B2 PtAl; PET-OMAD-S (machine-learned potential); average volume per atom: 14.3 Å³/atom